AgBi2TaO6 in P21/c; DFT-r2SCAN; ΔHf -1.8 eV atom⁻¹
La₃MgIn in Cmcm, #63; DFT-r2SCAN; ΔHf -0.3 eV atom⁻¹
RbAg₃Cd₄F₁₂ in Im3̄, #204; DFT-r2SCAN; ΔHf -2.1 eV atom⁻¹
V₄Rh₅Pt₄ in I4/m, #87; DFT-r2SCAN; ΔHf -0.5 eV atom⁻¹
Pd₄PtBi in C2/m, #12; DFT-r2SCAN; ΔHf -0.2 eV atom⁻¹
In₆Ga in C2/m, #12; DFT-r2SCAN; ΔHf 0.0 eV atom⁻¹
Sc₅Rh₂In₄ in Pbam, #55; DFT-r2SCAN; ΔHf -0.8 eV atom⁻¹
Y₅RuIn₄ in P4/mmm, #123; DFT-r2SCAN; ΔHf -0.6 eV atom⁻¹
K₃SmAc₂Te₆ in C2/m, #12; r²SCAN+rVV10; ΔHf -1.7 eV atom⁻¹
Na2BaPbSb2 in Pmc21; r²SCAN+rVV10; ΔHf -0.7 eV atom⁻¹
RbCaPuBr₆ in P3̄1c, #163; r²SCAN+U; ΔHf -2.1 eV atom⁻¹
La₂ScGaO₆ in P2₁/c, #14; DFT-r2SCAN; ΔHf -3.4 eV atom⁻¹
ScPuO₅ in C2/c, #15; DFT-r2SCAN; ΔHf -2.8 eV atom⁻¹
La₃Y₃Al₂₂ in Cm, #8; DFT-r2SCAN; ΔHf -0.4 eV atom⁻¹
Bi₂CdHfO₆ in R3, #146; DFT-r2SCAN; ΔHf -2.0 eV atom⁻¹
Rb₂KGa₃F₁₂ in R3̄m, #166; DFT-r2SCAN; ΔHf -3.0 eV atom⁻¹
C₁₅H₈Cl₄N₂O in P1̄, #2; r²SCAN+rVV10; ΔHf -0.1 eV atom⁻¹
Ni₂Zn₃Si in Fd3̄m, #227; DFT-r2SCAN; ΔHf -0.3 eV atom⁻¹
Fr₂TlLaI₆ in Fm3̄m, #225; r²SCAN+rVV10; ΔHf -1.5 eV atom⁻¹
SrZnSi₂ in Cmcm, #63; DFT-r2SCAN; ΔHf -0.3 eV atom⁻¹
PdZn8 in I4/mmm; DFT-r2SCAN; ΔHf -0.1 eV atom⁻¹
Sc2O in P-3m1; DFT-r2SCAN; ΔHf -2.1 eV atom⁻¹
C₄H₁₀ClNO₃ in P2₁, #4; r²SCAN+rVV10; ΔHf -0.5 eV atom⁻¹
K3CrBrF6 in Pbam; r²SCAN+U; ΔHf -2.7 eV atom⁻¹
Ca₂Zn₄Ga₃Sn in P4̄m2, #115; DFT-r2SCAN; ΔHf -0.4 eV atom⁻¹
Rb₂SnSe₂S in P1̄, #2; r²SCAN+rVV10; ΔHf -1.1 eV atom⁻¹
Y₄Ir₂Ag in R3̄m, #166; DFT-r2SCAN; ΔHf -0.7 eV atom⁻¹
AgAu₂Zn in P4/mmm, #123; DFT-r2SCAN; ΔHf -0.2 eV atom⁻¹
Ag6MnGeS8 in F-43m; DFT-r2SCAN; ΔHf -0.2 eV atom⁻¹
Sr2Pt4Sn3As in P-4m2; DFT-r2SCAN; ΔHf -0.8 eV atom⁻¹
CoBO₃ in P1̄, #2; r²SCAN+U; ΔHf -1.8 eV atom⁻¹
Y₃Zn₄Si₂ in C2/m, #12; DFT-r2SCAN; ΔHf -0.6 eV atom⁻¹